Simulation summary

RuAl(110) (clean surface), surface Ru atom (bonded to 6 Al and 4 Ru, and to Sn of the adsorbate; level with the adsorbate-free surface's top heavy atom) beside reacted Sn(NMe2)4 (split into C6H18N3Sn (on Al and Ru) and C2H6N (on Al and Ru)), coverage 1.00 per nm² by r2SCAN ΔSCF on r2SCAN+rVV10 geometries (remark: its lab check passed, but had no case like this; other products may be lower) → ΔEB(Ru 3d5/2) relative to the substrate line 0.13 eV, Ru 3d5/2 BE shift from the substrate line (initial-state part only) 0.12 eV, final-state (screening) contribution to the Ru 3d5/2 binding energy shift from the substrate line 0.01 eV